Calculated properties

formula  symmetry  method  average volume per atom [Å3/atom]
Tl₃CuIn₄Se₈  P2₁, monoclinic  r2SCAN+rVV10  27.7
V₆Si₂O₁₃  P1̄, triclinic  r2SCAN+U  11.3
Cu₂Be₁₃Te₁₄  P3m1, trigonal  r2SCAN+rVV10  22.2
HfTa₂Sb  P4₂/mmc, tetragonal  DFT (r2SCAN)  19.2
Sb₂As₄Te₃  P3̄m1, trigonal  r2SCAN+D4  26.6
TaVWRe  F4̄3m, cubic  DFT (r2SCAN)  15.3
Y₄CoSc₃W₄O₂₄  P1, triclinic  r2SCAN+rVV10  11.9
orthorhombic bismuth metasilicate  Cmc2₁, orthorhombic  r2SCAN+rVV10  13.7